DFT results

At the DFT-PBEsol level, Ca2AuCu [Amm2] shows a lowest optical phonon at the zone centre (negative if imaginary) of 91.63 cm⁻¹, an electron-phonon coupling constant λ of 0.221 and an electrons' mean free path at 300 K of 13.68 nm.
At the DFT-PBEsol level, CuSiPS [R3m, #160] shows a lowest optical phonon at the zone centre (negative if imaginary) of 87.00 cm⁻¹ and a lattice thermal conductivity across the c axis at 300 K of 23.38 W/(m K).
According to DFT-r2SCAN, Bi2O2Te [I4/mmm] (+3% uniaxial strain along [001]) has a lowest optical phonon at the zone centre (negative if imaginary) of 13.15 cm⁻¹.
According to DFT-r2SCAN, La4Mg3Ga [R-3m] (-1.5% uniaxial strain along [1-100]) has a lowest optical phonon at the zone centre (negative if imaginary) of 60.47 cm⁻¹.
At the DFT-HSE06 level, ordered MgZn₀.₂₅Cd₀.₇₅Al [P4̄3m, #215] shows a lowest optical phonon at the zone centre (negative if imaginary) of 71.48 cm⁻¹.
According to DFT-HSE06, ordered In₀.₂Ga₀.₈P₀.₆As₀.₄ [R3m, #160] (+1.5% uniaxial strain along [11-20]) has a lowest optical phonon at the zone centre (negative if imaginary) of 45.83 cm⁻¹.
At the DFT-PBEsol level, Sn4SiGe5 [Imm2] (-3% biaxial strain in the (010) plane, other dimensions held) shows a lowest optical phonon at the zone centre (negative if imaginary) of 25.58 cm⁻¹.
At the HISS level, CrB-type NiB shows a lowest optical phonon at the zone centre (negative if imaginary) of 206.0 cm⁻¹.